| crystal | space group | functional | result |
|---|---|---|---|
| ThICl3 | I212121 | hybrid DFT (HSE06) | calculated smallest direct band-gap energy E_g,dir 4.00 eV |
| orthorhombic CsMg₄P₃ | #38 | HSEsol | calculated smallest direct band-gap energy E_g,dir 2.36 eV; ρ 2.62 g cm⁻³; ΔE vs. competing phases 15 meV atom⁻¹ |
| hexagonal MgNa₂Si | #194 | hybrid DFT (HSE06) | calculated smallest direct band-gap energy E_g,dir 0.59 eV |
| orthorhombic CsKS₃ | #36 | hybrid DFT (HSE06) | calculated smallest direct band-gap energy E_g,dir 2.62 eV |
| orthorhombic Cl₄FeRb | #63 | r2SCAN+U+rVV10 | calculated smallest direct band-gap energy E_g,dir 1.93 eV |
| orthorhombic KNa₃P₆ | #42 | hybrid DFT (HSE06) | calculated smallest direct band-gap energy E_g,dir 1.05 eV |
| triclinic CuF₆Mn₂ | #2 | r2SCAN+U | calculated smallest direct band-gap energy E_g,dir 1.59 eV |
| orthorhombic BrCl₂P | #62 | r2SCAN+D4 | calculated smallest direct band-gap energy E_g,dir 4.07 eV |
| Ag3F8 | P-1 | hybrid DFT (HSE06) | calculated smallest direct band-gap energy E_g,dir 2.53 eV; ρ 4.31 g cm⁻³ |
| LiCaSb | Pnma | hybrid DFT (HSE06) | calculated smallest direct band-gap energy E_g,dir 1.23 eV |
| tetragonal GaO₆OsSr₂ | #87 | DFT (r2SCAN) | calculated smallest direct band-gap energy E_g,dir 1.31 eV |
| monoclinic FSeTl₃ | #11 | hybrid DFT (HSE06) | calculated smallest direct band-gap energy E_g,dir 1.47 eV |
| monoclinic CoO₅PtSr₃ | #15 | r2SCAN+U | calculated smallest direct band-gap energy E_g,dir 1.60 eV |
| trigonal Hf₃S₄Se₂ | #164 | hybrid DFT (HSE06) | calculated smallest direct band-gap energy E_g,dir 1.78 eV |
| Sn2OICl | Cmme | hybrid DFT (HSE06) | calculated smallest direct band-gap energy E_g,dir 2.58 eV |
| rhombohedral F₃LiPb | #161 | hybrid DFT (HSE06) | calculated smallest direct band-gap energy E_g,dir 5.67 eV |